Q: What does DFT-r2SCAN give for TiFePtGa (F-43m)?
A: The minimum iron–gallium bond distance d_min is 2.63 angstrom, the minimum titanium–iron bond distance d_min is 2.63 angstrom and the minimum titanium–platinum bond distance d_min is 2.63 angstrom.

Q: What does DFT-r2SCAN give for Ni2Rh4GaAl (P4/mmm)?
A: The minimum nickel–rhodium bond distance d_min is 2.56 angstrom, the minimum rhodium–aluminum bond distance d_min is 2.56 angstrom and the minimum rhodium–gallium bond distance d_min is 2.56 angstrom.

Q: What does DFT-r2SCAN give for Pd₃Y₂Zn (P6₃/mmc, hexagonal)?
A: The minimum palladium–zinc bond distance d_min is 2.63 angstrom and the minimum yttrium–palladium bond distance d_min is 2.99 angstrom.

Task: estimate the r2SCAN+rVV10 result for Ag₃S₄Ti (P-43m, cubic).
Answer: minimum titanium–sulfur bond distance d_min 2.29 angstrom and minimum silver–sulfur bond distance d_min 2.50 angstrom

Q: What does r2SCAN+rVV10 give for C₂₂H₁₈Cl₄O₄ (C2/m, monoclinic)?
A: The minimum hydrogen–oxygen bond distance d_min is 0.98 angstrom, the minimum carbon–hydrogen bond distance d_min is 1.08 angstrom, the minimum carbon–oxygen bond distance d_min is 1.23 angstrom, the smallest carbon–carbon separation d_min is 1.36 angstrom and the minimum carbon–chlorine bond distance d_min is 1.71 angstrom.

Q: What does DFT-r2SCAN give for Mg12RhZn6 (R-3)?
A: The minimum rhodium–zinc bond distance d_min is 2.68 angstrom and the minimum magnesium–zinc bond distance d_min is 2.78 angstrom.

Task: estimate the DFT-r2SCAN result for GeNb₃ (I-4, tetragonal).
Answer: smallest niobium–niobium separation d_min 2.60 angstrom and minimum niobium–germanium bond distance d_min 2.62 angstrom

Q: What does DFT-r2SCAN give for As₂IrKMn (I-4m2, tetragonal)?
A: The minimum iridium–arsenic bond distance d_min is 2.46 angstrom, the minimum manganese–arsenic bond distance d_min is 2.46 angstrom and the minimum potassium–arsenic bond distance d_min is 3.42 angstrom.

Task: estimate the DFT-r2SCAN result for Th3B2C3 (P2/m).
Answer: minimum boron–carbon bond distance d_min 1.50 angstrom and minimum thorium–carbon bond distance d_min 2.51 angstrom

Q: What does DFT-r2SCAN give for CrSb₅Zr₁₀ (I422, tetragonal)?
A: The minimum chromium–antimony bond distance d_min is 2.80 angstrom, the smallest zirconium–zirconium separation d_min is 2.80 angstrom, the minimum zirconium–chromium bond distance d_min is 2.91 angstrom and the minimum zirconium–antimony bond distance d_min is 2.93 angstrom.

Q: What does r2SCAN+rVV10 give for Rb2CuCrS4 (Fddd)?
A: The minimum chromium–sulfur bond distance d_min is 2.15 angstrom, the minimum copper–sulfur bond distance d_min is 2.27 angstrom and the minimum rubidium–sulfur bond distance d_min is 3.34 angstrom.

Task: estimate the DFT-r2SCAN result for BaCuGaNi (R3m, rhombohedral).
Answer: minimum nickel–gallium bond distance d_min 2.45 angstrom, minimum copper–gallium bond distance d_min 2.48 angstrom and minimum barium–nickel bond distance d_min 3.07 angstrom

Task: estimate the r2SCAN+rVV10 result for C14H18 (P21/c).
Answer: minimum carbon–hydrogen bond distance d_min 1.08 angstrom and smallest carbon–carbon separation d_min 1.35 angstrom

Task: estimate the DFT-r2SCAN result for TiW (Pbcm).
Answer: smallest tungsten–tungsten separation d_min 2.64 angstrom and minimum titanium–tungsten bond distance d_min 2.71 angstrom

Q: What does DFT-r2SCAN give for Ba₂Si₄Zn₃ (C2/m, monoclinic)?
A: The smallest silicon–silicon separation d_min is 2.37 angstrom, the minimum zinc–silicon bond distance d_min is 2.54 angstrom and the minimum barium–silicon bond distance d_min is 3.22 angstrom.

Q: What does r2SCAN+rVV10 give for C₁₂H₂₀MnN₆O₈S₂ (C2/m, monoclinic)?
A: The minimum oxygen–hydrogen bond distance d_min is 0.98 angstrom, the minimum carbon–hydrogen bond distance d_min is 1.08 angstrom, the minimum carbon–nitrogen bond distance d_min is 1.18 angstrom, the minimum oxygen–nitrogen bond distance d_min is 1.29 angstrom, the minimum carbon–sulfur bond distance d_min is 1.62 angstrom and the minimum manganese–nitrogen bond distance d_min is 2.15 angstrom.

Task: estimate the DFT-r2SCAN result for AlAu₃Ga (Pmmn, orthorhombic).
Answer: minimum gold–aluminum bond distance d_min 2.56 angstrom and minimum gold–gallium bond distance d_min 2.65 angstrom

Task: estimate the DFT-r2SCAN result for Ag₈S₂Se (C2/m, monoclinic).
Answer: minimum silver–sulfur bond distance d_min 2.44 angstrom and minimum silver–selenium bond distance d_min 2.64 angstrom

Q: What does r2SCAN+rVV10 give for C₁₉H₁₆BrP (P2₁, monoclinic)?
A: The minimum carbon–hydrogen bond distance d_min is 1.08 angstrom, the smallest carbon–carbon separation d_min is 1.37 angstrom, the minimum hydrogen–phosphorus bond distance d_min is 1.42 angstrom and the minimum carbon–bromine bond distance d_min is 1.92 angstrom.

Q: What does r2SCAN+U give for CoGa₂Na₂O₆ (C2/m, monoclinic)?
A: The minimum cobalt–oxygen bond distance d_min is 1.89 angstrom, the minimum gallium–oxygen bond distance d_min is 1.98 angstrom and the minimum sodium–oxygen bond distance d_min is 2.35 angstrom.

Task: estimate the DFT-r2SCAN result for Al₉CaPd (P6₃/mmc, hexagonal).
Answer: minimum palladium–aluminum bond distance d_min 2.56 angstrom and minimum calcium–aluminum bond distance d_min 3.34 angstrom

Task: estimate the r2SCAN+U+rVV10 result for Br₉Cr₂Cs₃ (P6₃/mmc, hexagonal).
Answer: minimum chromium–bromine bond distance d_min 2.45 angstrom and minimum cesium–bromine bond distance d_min 3.71 angstrom

Q: What does DFT-r2SCAN give for CaCoPdSi₂ (I-4m2, tetragonal)?
A: The minimum cobalt–silicon bond distance d_min is 2.37 angstrom, the minimum palladium–silicon bond distance d_min is 2.37 angstrom and the minimum calcium–silicon bond distance d_min is 3.13 angstrom.

Task: estimate the r2SCAN+rVV10 result for Tl2CeBr6 (R-3).
Answer: minimum cerium–bromine bond distance d_min 2.78 angstrom and minimum thallium–bromine bond distance d_min 3.31 angstrom

Task: estimate the r2SCAN+U result for BaBe₂F₈Mn (C2/m, monoclinic).
Answer: minimum beryllium–fluorine bond distance d_min 1.51 angstrom, minimum manganese–fluorine bond distance d_min 2.05 angstrom and minimum barium–fluorine bond distance d_min 2.65 angstrom

Q: What does DFT-r2SCAN give for La₄Ni₃Ru (Pmm2, orthorhombic)?
A: The smallest nickel–nickel separation d_min is 2.56 angstrom, the minimum nickel–ruthenium bond distance d_min is 2.77 angstrom, the minimum lanthanum–nickel bond distance d_min is 2.91 angstrom and the minimum lanthanum–ruthenium bond distance d_min is 2.92 angstrom.

Task: estimate the r2SCAN+rVV10 result for BiNdS₄Tl₂ (P2/m, monoclinic).
Answer: minimum bismuth–sulfur bond distance d_min 2.83 angstrom, minimum neodymium–sulfur bond distance d_min 2.84 angstrom and minimum thallium–sulfur bond distance d_min 3.20 angstrom

Task: estimate the DFT-r2SCAN result for CaIr₄La (F-43m, cubic).
Answer: smallest iridium–iridium separation d_min 2.69 angstrom, minimum calcium–iridium bond distance d_min 3.16 angstrom and minimum lanthanum–iridium bond distance d_min 3.16 angstrom

Task: estimate the r2SCAN+U result for F₂Ni (Pbcn, orthorhombic).
Answer: minimum nickel–fluorine bond distance d_min 2.00 angstrom

Q: What does DFT-r2SCAN give for Ag₂Ga₂La (P4/nmm, tetragonal)?
A: The minimum silver–gallium bond distance d_min is 2.55 angstrom and the minimum lanthanum–silver bond distance d_min is 3.38 angstrom.

Q: What does DFT-r2SCAN give for Ca₃Pd₁₂V (P4/mmm, tetragonal)?
A: The smallest palladium–palladium separation d_min is 2.70 angstrom, the minimum vanadium–palladium bond distance d_min is 2.70 angstrom and the minimum calcium–palladium bond distance d_min is 2.85 angstrom.

Task: estimate the r2SCAN+U result for O₆PbVW (C2, monoclinic).
Answer: minimum vanadium–oxygen bond distance d_min 1.86 angstrom, minimum tungsten–oxygen bond distance d_min 1.90 angstrom and minimum lead–oxygen bond distance d_min 2.49 angstrom